LAK on r²SCAN geometries predicts that an O atom (bonded to 1 Ga and 2 Zn at 1.79 to 1.97 Å) in amorphous Ga-Zn oxide (Ga:Zn = 1:1) (defect-free, quenched sample 6) (remark: such values missed their lab check; a learned potential made the glass) has an electric quadrupole coupling constant C_Q of the O-17 nucleus of 5.50 MHz.
r2SCAN meta-GGA gives an O atom (bonded to 3 In; to 4 In without the defect; 2.92 Å from the defect) at an O vacancy (charge +2; the missing O was bonded to 3 In and 1 Ga; nearest metals Ga at 2.2 Å, In at 2.3 Å, In at 2.8 Å and Ga at 3.9 Å) in In-Ga-Zn oxide (amorphous, 10:1:1 metal atomic ratio) (remark: such values missed their lab check; a learned potential made the glass; includes a lasting rearrangement of the glass) an electric quadrupole coupling constant C_Q of the O-17 nucleus of -4.17 MHz and a quadrupolar asymmetry parameter ηQ of 0.61.
LAK on r²SCAN geometries predicts that an O atom (bonded to 2 In, 1 Ga and 1 Zn; 3.53 Å from the defect) at an O vacancy with one H 2.1 Å away (charge -1; as H on metal; the missing O was bonded to 1 In and 2 Ga; the metals nearest to the vacant site are Ga at 1.6 Å, Ga at 1.6 Å, In at 2.3 Å, Ga at 3.5 Å and Ga at 3.8 Å) in amorphous In-Ga-Zn oxide (In:Ga:Zn = 2:3:1) (remark: such values missed their lab check; a learned potential made the glass; metals trap two of the electrons, and in HSE06 such forms are almost never as stable as charge +1) has an electric quadrupole coupling constant C_Q of the O-17 nucleus of -2.24 MHz.
HSE06 on r²SCAN geometries gives an O atom (bonded to 2 Ga and 1 Zn; 2.87 Å from the defect) at interstitial H (charge +1; as a hydroxyl; nearest metals Ga at 2.4 Å, Ga at 2.5 Å, Zn at 2.5 Å, Ga at 2.6 Å and Ga at 3.4 Å) in amorphous gallium zinc oxide with an atomic Ga:Zn ratio of 2:1 (remark: such values missed their lab check; a learned potential made the glass; includes a lasting rearrangement of the glass) an electric quadrupole coupling constant C_Q of the O-17 nucleus of 5.90 MHz.
r2SCAN meta-GGA gives an O atom (bonded to 1 Ga and 2 Zn; 2.39 Å from the defect) at an O vacancy with one H 3.7 Å away (charge -1; as H on metal; the missing O was bonded to 2 Ga and 1 Zn; the metals nearest to the vacant site are Zn at 1.4 Å, In at 1.9 Å, Zn at 2.3 Å, Ga at 3.0 Å and Zn at 3.3 Å) in In-Ga-Zn oxide (amorphous, 1:1:2 metal atomic ratio) (remark: such values missed their lab check; a learned potential made the glass; metals trap two of the electrons, and in HSE06 such forms are almost never as stable as charge +1) an electric quadrupole coupling constant C_Q of the O-17 nucleus of -3.72 MHz and a quadrupolar asymmetry parameter ηQ of 0.86.
HSE06 on r²SCAN geometries gives an O atom (bonded to 3 Ga; 2.68 Å from the defect) at an O vacancy (charge +2; the missing O was bonded to 3 Ga; nearest metals Ga at 2.1 Å, Ga at 2.2 Å, Ga at 3.0 Å, Ga at 3.1 Å and Ga at 3.3 Å) in a-Ga₂O₃ (remark: such values missed their lab check; a learned potential made the glass) an electric quadrupole coupling constant C_Q of the O-17 nucleus of 6.70 MHz.
r²SCAN with semicore states gives an O atom (bonded to 3 Ga at 1.85 to 1.87 Å) in In-Ga-Zn oxide (amorphous, 1:4:1 metal atomic ratio) (quenched sample no. 3, free of defects) (remark: such values missed their lab check; a learned potential made the glass) an electric quadrupole coupling constant C_Q of the O-17 nucleus of 5.26 MHz.
r2SCAN meta-GGA predicts that an O atom (bonded to 3 Ga; 3.82 Å from the defect) at interstitial H (charge +1; as a hydroxyl; nearest metals Ga at 2.5 Å, Ga at 2.5 Å, Zn at 2.9 Å, In at 3.0 Å and In at 4.0 Å) in amorphous In-Ga-Zn oxide (In:Ga:Zn = 1:2:1) (remark: such values missed their lab check; a learned potential made the glass; includes a lasting rearrangement of the glass) has an electric quadrupole coupling constant C_Q of the O-17 nucleus of 5.67 MHz and a quadrupolar asymmetry parameter ηQ of 0.59.
r²SCAN with semicore states predicts that an O atom (bonded to 1 In and 2 Ga at 1.79 to 2.10 Å) in amorphous indium gallium oxide with an atomic In:Ga ratio of 1:2 (quenched sample no. 6, free of defects) (remark: such values missed their lab check; a learned potential made the glass; the sign means little, as η is near 1) has an electric quadrupole coupling constant C_Q of the O-17 nucleus of 4.59 MHz.
LAK on r²SCAN geometries predicts that an O atom (bonded to 3 In and 1 Ga; 2.92 Å from the defect) at an O vacancy (charge 0; the missing O was bonded to 1 In and 2 Ga; nearest metals Ga at 1.7 Å, Ga at 2.0 Å, In at 2.4 Å, In at 2.9 Å and Ga at 3.7 Å) in amorphous In-Ga oxide (In:Ga = 2:1) (remark: such values missed their lab check; a learned potential made the glass; it may ionize in a larger cell) has an electric quadrupole coupling constant C_Q of the O-17 nucleus of 3.11 MHz.
LAK on r²SCAN geometries predicts that an O atom (bonded to 4 In; 3.70 Å from the defect) at an O vacancy holding one H (charge -1; as H on metal; the missing O was bonded to 3 In; nearest metals In at 1.9 Å, In at 2.0 Å, In at 2.7 Å, Zn at 3.0 Å and Zn at 3.1 Å) in amorphous indium zinc oxide with an atomic In:Zn ratio of 2:1 (remark: such values missed their lab check; a learned potential made the glass; it may ionize in a larger cell; metals trap two of the electrons, and in HSE06 such forms are almost never as stable as charge +1) has an electric quadrupole coupling constant C_Q of the O-17 nucleus of 2.21 MHz.
HSE06 on r²SCAN geometries predicts that an O atom (bonded to 2 In and 1 Zn; 3.43 Å from the defect) at an O vacancy holding two H (charge 0; as two H on metals; the missing O was bonded to 1 In, 1 Ga and 2 Zn; nearest metals Ga at 1.6 Å, Zn at 1.9 Å, In at 2.5 Å, Zn at 2.7 Å and Zn at 3.4 Å) in In-Ga-Zn oxide (amorphous, 4:2:3 metal atomic ratio) (remark: such values missed their lab check; a learned potential made the glass) has an electric quadrupole coupling constant C_Q of the O-17 nucleus of 5.61 MHz.
r2SCAN meta-GGA predicts that an O atom (bonded to 2 In, 1 Ga and 1 Zn; 2.52 Å from the defect) at an O vacancy with one H 3.6 Å away (charge -1; as H on metal; the missing O was bonded to 2 In, 1 Ga and 1 Zn; the metals nearest to the vacant site are Zn at 1.8 Å, In at 1.8 Å, Zn at 2.5 Å, In at 2.7 Å and In at 3.5 Å) in In-Ga-Zn oxide (amorphous, 4:1:1 metal atomic ratio) (remark: such values missed their lab check; a learned potential made the glass; it may ionize in a larger cell; metals trap two of the electrons, and in HSE06 such forms are almost never as stable as charge +1; the sign means little, as η is near 1) has an electric quadrupole coupling constant C_Q of the O-17 nucleus of 2.86 MHz and a quadrupolar asymmetry parameter ηQ of 0.92.
HSE06 on r²SCAN geometries predicts that an O atom (bonded to 1 In and 2 Zn; to 1 In and 3 Zn without the defect; 2.26 Å from the defect) at an O vacancy holding one H (charge +1; as H on metal; the missing O was bonded to 1 In and 3 Zn; nearest metals Zn at 2.1 Å, Zn at 2.2 Å, Zn at 2.4 Å, In at 2.4 Å and Zn at 3.1 Å) in amorphous indium zinc oxide with an atomic In:Zn ratio of 1:5 (remark: such values missed their lab check; a learned potential made the glass) has an electric quadrupole coupling constant C_Q of the O-17 nucleus of -3.99 MHz.
r2SCAN meta-GGA gives an O atom (bonded to 1 Ga and 2 Zn; 3.44 Å from the defect) at interstitial H (charge -1; as H on metal; nearest metals Ga at 1.6 Å, Zn at 2.9 Å, Zn at 3.1 Å, Ga at 3.2 Å and Zn at 3.4 Å) in amorphous gallium zinc oxide with an atomic Ga:Zn ratio of 1:2 (remark: such values missed their lab check; a learned potential made the glass; usually not the lowest form at this charge) an electric quadrupole coupling constant C_Q of the O-17 nucleus of 4.69 MHz and a quadrupolar asymmetry parameter ηQ of 0.43.
r2SCAN meta-GGA predicts that an O atom (bonded to 1 Ga and 2 Zn; 2.58 Å from the defect) at an O vacancy holding one H (charge -1; as H on metal; the missing O was bonded to 1 Ga and 3 Zn; nearest metals Ga at 1.6 Å, Zn at 1.7 Å, Zn at 2.1 Å, Zn at 2.2 Å and Zn at 3.0 Å) in amorphous Ga-Zn oxide (Ga:Zn = 1:5) (remark: such values missed their lab check; a learned potential made the glass; it may ionize in a larger cell; metals trap two of the electrons, and in HSE06 such forms are almost never as stable as charge +1) has an electric quadrupole coupling constant C_Q of the O-17 nucleus of 4.91 MHz and a quadrupolar asymmetry parameter ηQ of 0.37.